{"formula": "ScAlN2", "sg": "P3m1", "case": "at 8 GPa", "xc": "DFT (PBE)", "total (electronic + ionic) dielectric constant": 11.3}
{"formula": "Co20Mn3B6", "sg": "Fm-3m", "xc": "DFT (PBE)", "cell length a [Å]": 10.44}